DFT results

Crystal & System & Theory & Remark & Total electron-impact ionization cross section Q$_{ion}$(100 eV) [Å²] & Total electron-impact ionization cross section Q$_{ion}$(200 eV) [Å²] & Total electron-impact ionization cross section Q$_{ion}$(500 eV) [Å²] & Total electron-impact ionization cross section Q$_{ion}$(1000 eV) [Å²] \\
\hline
gaseous SbCl3(OH2) & name: aquatrichloroantimony & binary-encounter-Bethe (BEB) theory on Hartree-Fock orbitals with an ωB97M-V threshold & not checked against measurements & 14.6 & 11.4 & 6.56 & 3.94 \\